DFT results

rev-vdW-DF2 gives N loss from adsorbed MoONCl3 to give MoOCl3* and N* on β-Mo2N(001) with Mo/N termination (remark: the saddle has no imaginary mode on a rigid slab; the program warned about an electronic state) a dTS(Mo-N), breaking bond of 2.80 angstrom, a net charge on the adsorbate at the saddle point (Bader partitioning) of -2.50 e and a ZPE correction to Ea,fwd of -0.01 eV.